Calculated properties

r2SCAN run on CaCu2In5 (Immm) finished: ⟨q_Bader⟩(Ca) = 1.43 e, ⟨q_Bader⟩(Cu) = -0.52 e, ⟨q_Bader⟩(In) = -0.08 e